crystal & system & theory & shortest Ru–Si bond length between adsorbate and surface [Å] & d$_{min}$(Ru_ads-Ru_surf) [Å] \\
\hline
atomic Ru adsorbed on Ru/Si-terminated CsCl-type RuSi(110) precovered with 14.4 Si per nm² & surface cell area 0.97 nm² & rev-vdW-DF2 & 2.32 & 2.89 \\